zircon-type HoVO₄, T/K = 600; DFT-r2SCAN; lattice thermal conductivity within one 100 nm grain (a): 3.0 W/(m K); lattice thermal conductivity within one 100 nm grain (b): 3.0 W/(m K); lattice thermal conductivity within one 100 nm grain (c): 4.0 W/(m K)
Cu₂FeSnS₄ (P4̄2m), T/K = 300; DFT-r2SCAN; lattice thermal conductivity within one 100 nm grain (a): 4.1 W/(m K); lattice thermal conductivity within one 100 nm grain (b): 4.1 W/(m K); lattice thermal conductivity within one 100 nm grain (c): 3.8 W/(m K)
ScBr₃ (R3̄), T/K = 600; r2SCAN+rVV10; lattice thermal conductivity within one 100 nm grain (a): 1.1 W/(m K); lattice thermal conductivity within one 100 nm grain (b): 1.1 W/(m K); lattice thermal conductivity within one 100 nm grain (c): 0.33 W/(m K)
Sr₂FeTaO₆ (P2₁/c), T/K = 600; r2SCAN+U; lattice thermal conductivity within one 100 nm grain (a): 2.0 W/(m K); lattice thermal conductivity within one 100 nm grain (b): 2.0 W/(m K); lattice thermal conductivity within one 100 nm grain (c): 1.9 W/(m K)